DFT results

defect chalcopyrite ZnGa2Te4 (I-4); LDA; calculated energy band gap: 0.8 eV [expt.: band gap 1.35 eV (defect chalcopyrite, 298 K)]
Pb<sub>3</sub>HfNb<sub>2</sub>O<sub>9</sub> (Cmmm); r2SCAN; a: 5.787 Å; length of lattice vector b: 17.26 Å; unit cell dimension c: 4.077 Å; mass density: 9.215 g/cm^3; mean distance to the closest neighbouring atom: 2.194 Å; shortest Hf–neighbor distance in the first coordination shell: 2.038 Å
VMoS<sub>2</sub>Se<sub>2</sub> (P-6m2), pressurized to 1.5 GPa; PBE; electronic DOS in a window of about ±0.2 eV centered on the Fermi energy: 0.254 states/eV per atom; degree of spin polarisation around E<sub>F</sub>: -9.02 %; maximum site-projected spin moment: 0.738 μ_B
Al<sub>5</sub>BN<sub>6</sub> (P3m1); rev-vdW-DF2; direction-averaged hole mass m<sub>h</sub> (harmonic mean): 0.830 mₑ